First-principles data

CuPt-ordered In0.5Ga0.5Sb (R3m), uniaxial [11-20] strain of +2%, laterally clamped / PET-OMat-S (machine-learned potential) / lowest optical phonon at the zone centre (negative if imaginary): 30.00 cm⁻¹